Calculated properties

Formula; Symmetry; Functional; Local magnetic moment on Ce excluding the Pr 4f moments [μB]
Pr2CeLaN4; P2/m; r2SCAN; 0.48